Computed values

1. monoclinic Al5InP2As4 (Cm): r2SCAN directionally averaged hole effective mass (harmonic mean) 0.296 m_e
2. C4H6N4O3S2 (P-1), at 2 GPa: LDA (remark: doubtful) directionally averaged hole effective mass (harmonic mean) 4.676 m_e
3. Ag3AsO3 (R3c), +1.5% biaxial strain in the (0001) plane: AM05 directionally averaged hole effective mass (harmonic mean) 1.066 m_e
4. orthorhombic GaAlSc3N5 (Imm2): LDA directionally averaged hole effective mass (harmonic mean) 0.416 m_e
5. orthorhombic Na2SiSe3 (Cmc2_1), +1% equibiaxial strain in (001): BLYP directionally averaged hole effective mass (harmonic mean) 1.064 m_e
6. rhombohedral CIN (R3m), under 1 GPa pressure: LDA directionally averaged hole effective mass (harmonic mean) 1.866 m_e
7. monoclinic Zn2Cd3STe4 (Cm), under 3 GPa pressure: PBEsol directionally averaged hole effective mass (harmonic mean) 0.188 m_e
8. tetragonal CsHI2 (I4/mcm), -0.5% uniaxial strain parallel to [100]: r2SCAN+SOC directionally averaged hole effective mass (harmonic mean) 0.809 m_e, strain-induced change in total energy 0.034 meV per atom, uniaxial normal stress (compression negative) -0.052 GPa
9. triclinic C16H4Cl4N4 (P-1): r2SCAN+D3(BJ) (remark: doubtful) directionally averaged hole effective mass (harmonic mean) 1.420 m_e
10. monoclinic Ga5InTe3Se3 (Cm), -0.5% equibiaxial strain in (001): vdW-DF-cx directionally averaged hole effective mass (harmonic mean) 0.368 m_e
11. orthorhombic NaSbO3 (Cmcm), -2% uniaxial strain parallel to [010]: PBEsol directionally averaged hole effective mass (harmonic mean) 1.400 m_e, strain-induced change in total energy 4.259 meV per atom, uniaxial normal stress (compression negative) -5.742 GPa
12. SiI3 (R-3): TASK directionally averaged hole effective mass (harmonic mean) 1.815 m_e
13. triclinic C12H14Cl4N4O2Pt (P-1), under 6 GPa pressure: HSE06+D3(BJ) (remark: doubtful) directionally averaged hole effective mass (harmonic mean) 4.325 m_e
14. C5H12S4 (I-4): r2SCAN+rVV10 (remark: doubtful) directionally averaged hole effective mass (harmonic mean) 3.230 m_e
15. tetragonal Pb5Sr3O8 (I4mm), at the lattice parameters of Ba3Pb5O8: PBEsol (remark: doubtful) directionally averaged hole effective mass (harmonic mean) 2.179 m_e
16. rhombohedral Al8PAs5Sb2 (R3m), -0.5% equibiaxial strain in (11-20): r2SCAN directionally averaged hole effective mass (harmonic mean) 0.297 m_e, strain-induced change in total energy 0.582 meV per atom, average in-plane stress (tensile positive) -0.767 GPa